DFT results

rearranged form of bare monoclinic HfO2(001), then modified (O replaced by 2 Cl: 0.9 per nm²), recoil ejection of HfCl from the surface, kick along the outward normal to the group HfCl as a whole, which has 4 Hf-O bonds to the surface and whose Hf lies 1.77 Å below the highest atom, 1.06 nm² cell at 0 K by HSE06 on r2SCAN geometries (remark: not checked against measurements) → frozen-fragment dissociation energy for loss of neutral HfCl 18.58 eV